Simulation summary

- tetragonal copper indium sulfide (110)/tetragonal AlInP2(100) [zincblende (110)]: r2SCAN+rVV10 with dielectric-dependent hybrid r2SCAN band edges (remark: not checked against measurements) valence band offset (CuInS2 relative to AlInP2) 0.18 eV, conduction band offset (CuInS2 relative to AlInP2) -1.03 eV
- ScCu2Ga–diamond(001) interface: r2SCAN meta-GGA γ_int 3.65 J m-2
- tungsten(110) on aluminum fluoride (01−12) (rhombohedral trifluoride structure): r2SCAN+rVV10 (remark: this method failed a lab check: a work of adhesion's change between two substrates) work of separation W_sep 0.59 J m-2, work of adhesion (capped at twice the metal surface energy) 0.59 J m-2, θc 148 deg
- film of cubic Co2MnSi(110) on cubic lead titanate (110): r2SCAN+rVV10 with HSE06 band edges (remark: this method failed a lab check: a barrier's change between two metals on one substrate) electron Schottky barrier 0.74 eV, hole Schottky barrier 1.97 eV
- palladium ditelluride/single-layer WSi2N4: r2SCAN+rVV10 unrelaxed interfacial cleavage energy 0.276 J m-2, monolayer–substrate separation 3.534 Å, WF of the contact 4.798 eV, sheet-induced vacuum level shift -0.220 eV
- ScCu–InAlAs2(110) interface: r2SCAN with HSE06 band edges (remark: this method failed its lab check) electron Schottky barrier 0.29 eV, hole Schottky barrier 1.07 eV
- osmium–gallium antimonide (110) interface: r2SCAN with HSE06 band edges (remark: this method failed a lab check: a barrier's change between two contacts on one III–V crystal; this method failed a lab check: a barrier's change between two nitrides or other such compounds on Si or Ge) electron Schottky barrier 0.14 eV, hole Schottky barrier 0.40 eV
- ZrMo2–zinc oxide (10-10) interface: r2SCAN with HSE06 band edges (remark: this method failed its lab check) electron Schottky barrier -0.15 eV, hole Schottky barrier 2.64 eV
- crystalline Al3Re deposited on amorphous hafnium oxide: r2SCAN meta-GGA (remark: a learned potential made the glass; this method failed its lab check) effective work function 3.656 eV
- F-43m AlP(110) on P-4m2 Si3Ge(112) [diamond structure (110)], fit 2: r2SCAN+rVV10 with dielectric-dependent hybrid r2SCAN band edges (remark: this method missed its lab check) valence band offset (AlP relative to Si3Ge) -1.45 eV, conduction band offset (AlP relative to Si3Ge) 0.29 eV
- junction between Si0.15625Ge0.78125Sn0.0625 and germanium, strained to Ge (001): HSE06 + SOC conduction band offset (Ge relative to Si0.15625Ge0.78125Sn0.0625) -0.035 eV, valence band offset (Si0.15625Ge0.78125Sn0.0625 relative to Ge) -0.025 eV, calculated energy gap of Si0.15625Ge0.78125Sn0.0625 0.776 eV, calculated energy gap of Ge 0.716 eV
- monoclinic indium tantalate (110)/cubic gallium antimonide (110): r2SCAN+rVV10 with HSE06 band edges valence band offset (InTaO4 relative to GaSb) -3.42 eV, conduction band offset (InTaO4 relative to GaSb) 1.32 eV